β-Si$_3$N$_4$(0001) terminated with 6.0 NH$_2$ and 6.0 NH per nm², at an adsorbed HF coverage of 0.7 per nm², reaction HF(g) → HF(surface, split or whole), 1.50 nm² cell | HSE06//r²SCAN+rVV10 (remark: not checked against measurements) | mean energy change of the reaction on going from zero to this coverage -1.15 eV
bare Au(100) following fluorine adsorption, 0.7 × 10¹⁴ cm⁻² F added, reaction HF(g) → F(surface) + 1/2 H2(g), 1.34 nm² cell | r²SCAN+rVV10 (remark: this method missed its lab check) | mean energy change of the reaction on going from zero to this coverage 0.55 eV
bare Al(100) following nitrogen adsorption, 0.8 × 10¹⁴ cm⁻² N added, reaction 1/2 N2(g) → N(surface), 1.27 nm² cell | r²SCAN+rVV10 (remark: this method missed its lab check; a rebuilt layer, which a real surface needn't reach) | mean energy change of the reaction on going from zero to this coverage -1.20 eV
bare Pd(111) following chlorine adsorption, 5.1 × 10¹⁴ cm⁻² Cl added, reaction HCl(g) → Cl(surface) + 1/2 H2(g), 0.79 nm² cell | rev-vdW-DF2//r²SCAN+rVV10 (remark: r2SCAN+rVV10 missed its lab check; its electronic state is in doubt; r2SCAN+rVV10's magnetism here may be an artefact) | mean energy change of the reaction on going from zero to this coverage -0.92 eV
initially bare 4H-SiC(11$\bar{2}$0) after adsorption of 3.7 Cl per nm², reaction HCl(g) → Cl(surface) + 1/2 H2(g), 1.07 nm² cell | rev-vdW-DF2//r²SCAN+rVV10 (remark: r2SCAN+rVV10 missed its lab check on metals) | mean energy change of the reaction on going from zero to this coverage -1.29 eV
initially bare Rh(100), after adsorbing 13.9 Br per nm², reaction HBr(g) → Br(surface) + 1/2 H2(g), 1.15 nm² cell | r²SCAN+rVV10 (remark: this method missed its lab check; a rebuilt layer, which a real surface needn't reach; its electronic state is in doubt) | mean energy change of the reaction on going from zero to this coverage -0.98 eV
rearranged hydroxylated h-La$_2$O$_3$(0001) (OH-terminated) + 5.0 adsorbed HCl/nm², reaction HCl(g) → HCl(surface, split or whole), 1.20 nm² cell | HSE06//r²SCAN+rVV10 (remark: not checked against measurements; a rebuilt layer, which a real surface needn't reach) | mean energy change of the reaction on going from zero to this coverage -2.07 eV | avg. reaction energy, initial coverage 3.3 nm⁻², final coverage as stated -2.17 eV
initially clean NiSi(010) (Pnma setting, b the shortest axis) after adsorption of 10.6 N/nm², reaction NH3(g) → N(surface) + 3/2 H2(g), 1.13 nm² cell | rev-vdW-DF2//r²SCAN+rVV10 (remark: not checked against measurements; a rebuilt layer, which a real surface needn't reach; the starting surface has a lower form) | mean energy change of the reaction on going from zero to this coverage 0.06 eV